Crystal & Symmetry & Case & measured & Functional & Remark & Result \\
\hline
WCo4Pt & F-43m, cubic & - & - & DFT-HSE06 & - & density of states within about 0.4 eV of the Fermi energy 0.569 states/eV per atom; spin polarization around the Fermi energy -51.57 %; maximum local spin moment 2.038 μ_B \\
SiGeO4 & P2221 & 2 + 2 superlattice & - & DFT-PBEsol & - & CBM effective mass 0.59 m₀ \\
RbTlF2 & Pmmn, orthorhombic & superlattice, 2/2 stacking & - & rev-vdW-DF2 & doubtful & CBM effective mass 0.57 m₀ \\
In4HgSeTe2 & P2/m, monoclinic & - & - & DFT-PBEsol & - & formation energy -0.25 eV per atom \\
Nb2Co3Si & P63/mmc, hexagonal & - & - & DFT-PBEsol & - & V/N 12.5 A^3/atom \\
CrMnO4 & Cmcm, orthorhombic & - & Mn0.5Cr0.5O2 (alloy, orthorhombically distorted rutile, CaCl2 type, Pnnm): saturation moment per atom = 0.107 μB & DFT-HSE06 & not the ground state & magnetization M 0.83 Bohr magnetons per atom \\
T-YTaO4 & I41/a & - & - & DFT-HSE06 & - & median of the optical transition energies 10.50 eV \\
Ru3Co2Ni & P3m1 & - & - & DFT-HSE06 & - & magnetization M 0.85 Bohr magnetons per atom \\
NaLiCa2Cl6 & R3, rhombohedral & superlattice, 1/1 stacking & - & DFT-HSE06 & - & V/N 25.2 A^3/atom \\
CrCoCuIn & P4/mmm & 2 + 2 superlattice & - & DFT-PBEsol & - & density of states within about 0.4 eV of the Fermi energy 0.843 states/eV per atom; spin polarization around the Fermi energy 49.80 %; maximum local spin moment 3.289 μ_B; MAE per atom (> 0 for easy axis) 0.013 meV atom⁻¹; magnetocrystalline anisotropy energy per unit volume (positive values favor an easy axis) 0.154 MJ/m³; orbital moment of the most magnetic element -0.016 μ_B \\
Y3PdZn2 & P4/mmm, tetragonal & - & - & PET-OMat-S (machine-learned potential) & - & V/N 22.4 A^3/atom \\
ZrWSe4 & Cm, monoclinic & - & - & r2SCAN+rVV10 & doubtful: it includes the strain energy of another functional's geometry & formation energy -0.90 eV per atom \\
Y2AlSn2 & Immm, orthorhombic & - & - & HISS & - & theoretical E_gap 0.00 eV \\
SrMgNiPdSi2 & P2/m, monoclinic & superlattice, 1/1 stacking & - & SevenNet-0 (machine-learned potential) & - & Voigt–Reuss–Hill shear modulus 26.88 GPa; VRH-averaged elastic modulus E 72.43 GPa; Poisson's ratio (Hill) 0.347; polycrystalline P-wave velocity 4.823 km/s; v_t (polycrystal) 2.333 km/s; Θ_D (elastic) 294.2 K \\
Ti2FeCoNi2GaAl & Pmm2, orthorhombic & superlattice, 1/1 stacking & - & DFT-PBEsol & - & density 7.285 g/cm^3; average nearest-neighbor distance 2.501 Å; lattice constant a 4.078 Å; lattice parameter b 4.079 Å; c-axis length 5.818 Å; mean Co–neighbor distance (8 nearest neighbors) 2.504 Å \\
SrZnIn2Pb & I4mm, tetragonal & - & - & GAM & - & density of states within about 0.4 eV of the Fermi energy 0.437 states/eV per atom \\
LaCoGa2Bi & P4/mmm, tetragonal & - & - & HSEsol & - & density of states within about 0.4 eV of the Fermi energy 0.461 states/eV per atom; Voigt–Reuss–Hill shear modulus 30.87 GPa; VRH-averaged elastic modulus E 82.10 GPa; C11 164.2 GPa; C12 56.57 GPa; C13 37.01 GPa \\
Hf2ZrTiC2Si2 & P1 & 2 + 2 superlattice & - & SevenNet-l3i5 (machine-learned potential) & - & Voigt–Reuss–Hill shear modulus 84.42 GPa; VRH-averaged elastic modulus E 213.9 GPa; Poisson's ratio (Hill) 0.267; polycrystalline P-wave velocity 5.718 km/s; v_t (polycrystal) 3.225 km/s; Θ_D (elastic) 435.7 K \\
NiSnN2 & I-42d, tetragonal & - & - & PBEsol+DMFT & - & largest screened d-shell local moment in the paramagnetic phase 1.752 μ_B; max. d-shell μ_inst 1.842 μ_B \\
NbPd4 & I4/m, tetragonal & - & - & BEEF-vdW & - & density of states within about 0.4 eV of the Fermi energy 0.804 states/eV per atom \\
CoNiAu2Cu2In2 & Pmmm, orthorhombic & superlattice, 2/2 stacking & - & DFT-PBEsol & not the ground state & formation energy -0.02 eV per atom \\
Nb5Ag & Cmmm, orthorhombic & - & - & PET-MAD-S 1.6 (machine-learned potential) & - & Θ_D (elastic) 250.6 K \\
Mg2Y3Al & P-3m1, trigonal & - & - & DFT-PBEsol & - & V/N 25.0 A^3/atom \\
Ti2In & Cmcm, orthorhombic & - & - & DFT-PBEsol & - & density of states within about 0.4 eV of the Fermi energy 1.046 states/eV per atom \\